First-principles data

Within r²SCAN, monoclinic calcium iridium oxide CaIrO4 (010) (P21/c) (film 10.3 angstroms in thickness) (remark: doubtful) is found to have a net spin moment of 0.32 μB/atom. Within r²SCAN, the point defect Ru_Sb in a sheet of AgSbGa2S5 (1/4 substitution) is found to have a highest spin magnetic moment among all atomic sites of 0.122 μ_B. Within r²SCAN, trigonal Ga3AlPAs3 (P3m1) is found to have a calculated max. energy gap near EF of 1.285 eV and a calculated ε(lowest unoccupied) − ε(highest occupied) of 1.285 eV. The point defect Ta_Mg (4-fold site) in orthorhombic magnesium orthosilicate (Mg2SiO4) (Cmc21) (1/12 substitution) was studied in GW (G₀W₀@r2SCAN), where its calculated ε(lowest unoccupied) − ε(highest occupied) equals 3.366 eV. Within r²SCAN, the point defect Zn_Ni in wolframite-type nickel molybdate (1/4 substitution) (remark: not the ground state) is found to have a M_tot per cell of 6 μ_B and a highest spin magnetic moment among all atomic sites of 1.652 μ_B. monoclinic copper cadmium aluminum sulfide CuCdAlS3 (010) (Cm) (film 5.7 angstroms in thickness) was studied in HISS (remark: doubtful: it includes the strain energy of another functional's geometry), where its surface energy γ equals 0.56 J/m2. monoclinic sodium tetrafluoroaluminate (NaAlF4) (P21/m) was studied in PBEsol+D3(BJ), where its calculated max. energy gap near EF equals 6.790 eV and its calculated ε(lowest unoccupied) − ε(highest occupied) equals 6.790 eV. Ge substituting for As in Sr3As2 (C2/m) (1 in 14) was studied in LDA (remark: doubtful: the moment doesn't fit the electron count, so bands are partly filled on this k-mesh), where its M_tot per cell equals 1.145 μ_B and its highest spin magnetic moment among all atomic sites equals 0.454 μ_B. Within BEEF-vdW, the neutral point defect v_Hf (site 3 of 4) in monoclinic Hf4Zr4C7N (Cm) (relative to the pure elements, supercell of 48 atoms) (remark: doubtful: it includes the strain energy of another functional's geometry) is found to have an E_f of 9.45 eV. tetragonal intermetallic MgWPd6 (P4/mmm) was studied in PBEsol, where its electronic density of states near the Fermi level (within about 0.4 eV) equals 0.440 states/eV per atom. The neutral point defect C_i in trigonal hafnium vanadium antimonide Hf6VSb2 (P31m) (supercell of 27 atoms) was studied in HISS, where its electronic density of states near the Fermi level (within about 0.4 eV) equals 0.498 states/eV per atom. monoclinic ordered AlSb0.375P0.625 (C2) was studied in HSE12s, where its calculated band gap equals 1.22 eV. Within PBEsol, orthorhombic intermetallic Sc6GaZn (Amm2) is found to have a V/N of 20.3 Å³/atom. cubic francium palladium hydride Fr2PdH6 (110) (Fm-3m) (film 6.4 angstroms in thickness) was studied in HSE06, where its ionization energy equals 5.47 eV. Within MACE-MPA-0 (machine-learned potential), Ag3AuSn4Sb4 (P-43m) is found to have an arithmetic mean of the Voigt and Reuss shear moduli of 3.29 GPa, an aggregate Young's modulus Y (VRH) of 9.68 GPa, a frequency of the highest optical mode at Γ in the computed cell of 115.2 1/cm, an E_mix (ref. AgSnSb and AuSnSb, both F-43m) of 1.521 meV per atom, a Poisson's ratio (Hill) of 0.470 and a polycrystalline longitudinal sound velocity of 2.792 km/s. Within PBEsol, the point defect Hf_Ti (site 3 of 5) in trigonal titanium vanadium aluminum nitride Ti5V3Al2N6 (P3m1) (5% Hf-doped) is found to have an electronic density of states near the Fermi level (within about 0.4 eV) of 0.506 states/eV per atom.